{"formula": "triclinic Cu2Y2SeS3", "sg": "#2", "xc": "DFT (r2SCAN)", "theoretical electronic band gap [eV]": 1.30}
{"formula": "triclinic Si3H10O3", "sg": "#1", "xc": "r2SCAN+D4", "magnetic moment per atom [μB/atom]": 0.00}